crystal, system, method, remark, result
"InGaZnO₄ (amorphous, low density, 5.24 g/cm³)", "O atom (neighbours Ga at 1.89 Å (which has 4 O), Zn at 2.05 Å (4 O), In at 2.15 Å (5 O), In at 2.33 Å (4 O); 3.13 Å from the defect) at an O vacancy (charge +1; the missing O was bonded to 2 In and 2 Zn; nearest metals In at 1.8 Å, In at 2.1 Å, Zn at 2.2 Å, Zn at 2.3 Å and Ga at 3.4 Å)", r2SCAN meta-GGA, not checked against measurements; a learned potential made the glass; this form is never the stable one in HSE06, isotropic ¹⁷O hyperfine coupling -37.6 MHz; principal ¹⁷O hyperfine value (smallest in size) -28.4 MHz; principal ¹⁷O hyperfine value (middle in size) -28.4 MHz; principal ¹⁷O hyperfine value (largest in size) -56.1 MHz
dried amorphous SiO₂ surface exposing strained Si sites (free OH density 1.4 nm⁻²), "PH3 adsorbed, 1.45 nm² slab cell, gas phase at 10 Pa", transition-state theory on HSE06-D3(BJ)//r²SCAN+rVV10, not checked against measurements; one patch of a glass that a learned potential made; the slab has a lower form, "log10 of the equilibrium fractional coverage by the intact molecule, ignoring reactions (250 °C) -5.4"